Calculated properties

With PBEsol, we obtain for Y3Al2InN6 (space group P3m1) an energy of mixing from YAlN2 and YInN2 in the P3m1 structure of 14.49 meV/atom and a hole mass (harmonic mean over directions) of 0.504 m_e.